{"compound": "(001) PtSrH4 surface", "space_group": "Immm, no. 71", "system": "14.0 Å thick film", "method": "HSE", "EA [eV]": 3.9}